When a Ga atom (bonded to 4 O; to 5 O without the defect; 2.46 Å from the defect) at an O vacancy holding one H (charge +1; as H on metal; the missing O was bonded to 3 Ga and 1 Zn; nearest metals Ga at 2.1 Å, Zn at 2.2 Å, Ga at 2.4 Å, Ga at 2.5 Å and Ga at 3.1 Å) in low-density amorphous structure of InGaZnO₄ at 5.53 grams per cubic centimetre is calculated with HSE06 on r2SCAN geometries (remark: such values missed their lab check; a learned potential made the glass; the structure isn't a minimum in HSE06), the ⁷¹Ga quadrupolar coupling constant C_Q is 12.9 MHz.
We ran DFT-r2SCAN on a Ga atom (with a share of the trapped electrons; neighbours O at 1.88, 1.94 and 1.95 Å; nearest metal Ga at 2.43 Å; 3.97 Å from the defect) at interstitial H (charge -1; as a hydroxyl; nearest metals Ga at 2.4 Å, Ga at 2.4 Å, Ga at 2.5 Å, Ga at 2.8 Å and Ga at 3.2 Å) in Ga₂O₃ in the amorphous state (remark: such values missed their lab check; a learned potential made the glass; metals trap two of the electrons, and in HSE06 such forms are almost never as stable as charge +1; includes a lasting rearrangement of the glass) and found that its ⁷¹Ga quadrupolar coupling constant C_Q is -26.8 MHz and its EFG tensor asymmetry is 0.54.